Simulation summary

When Zn2Cd2SSe2Te (Cm) is calculated with Stillinger-Weber (force field), the B_0 is 64 GPa.

We ran GGA-PBEsol on InAl3N2P2 (P3m1) and found that its B_0 is 111 GPa.

We ran PET-OMat-S (machine-learned potential) on Mg3Se2Te3Zn2 (R3m) and found that its B_0 is 40 GPa.

We ran PET-OMat-S (machine-learned potential) on Hf2ZnZr3 (P4/mmm) and found that its B_0 is 90 GPa.

When LaTi2NiPd (I4mm) is calculated with MACE-MPA-0 (machine-learned potential), the B_0 is 90 GPa.

We ran GGA-PBEsol on Ba2GaNbO6 (Fm-3m) and found that its B_0 is 167 GPa.

We ran GAM on IrTi (Cmmm) and found that its B_0 is 211 GPa.

When Zr8FeNi3 (P422) is calculated with EAM (force field), the B_0 is 124 GPa.

We ran GGA-PBEsol on V6Mo3W (Amm2) and found that its B_0 is 234 GPa.

When BBeMg2N3 (P6_3/mmc) is calculated with SevenNet-0 (machine-learned potential), the B_0 is 120 GPa.

When B3InP2Sb2 (P-4m2) is calculated with GGA-PBEsol, the B_0 is 101 GPa.

We ran DFT-LDA on CGe3 (Imm2) and found that its B_0 is 96 GPa.